Computed values

[DFT (PBEsol)] Σ5 (310)[001] symmetric tilt grain boundary in fcc Cu, pulled along its normal at 0 K with the lateral lattice held, 40-site bicrystal 3.6 Å across at its narrowest with boundaries 12 Å apart, 450 eV cutoff, strain counted from the clean bicrystal's length, tension positive: normal stress σ at a strain of 16.5% = 18.6 GPa
[r2SCAN meta-GGA] Σ3 (111)[1-10] symmetric tilt grain boundary in bcc Mo, pulled along its normal at 0 K with the lateral lattice held, 30-site bicrystal 4.5 Å across at its narrowest with boundaries 14 Å apart, 520 eV cutoff, strain counted from the clean bicrystal's length, tension positive (remark: not fully relaxed): normal stress σ at a strain of 22.5% = 25.9 GPa, normal stress σ at a strain of 24% = 26.2 GPa